DFT results

Task: estimate the LAK on r2SCAN geometries result for an O atom (bonded to 2 In and 1 Ga; 2.89 Å from the defect) at interstitial H (charge +1; as a hydroxyl; nearest metals Zn at 2.3 Å, In at 2.5 Å, In at 2.6 Å, Ga at 2.8 Å and Zn at 3.0 Å) in InGaZnO4 (amorphous) (remark: such values missed their lab check; a learned potential made the glass).
Answer: ¹⁷O quadrupolar coupling constant C_Q 3.37 MHz